Q: What does LDA give for PbGeBiAs [R3m]?
A: The volume is 27.8 Å³ per atom.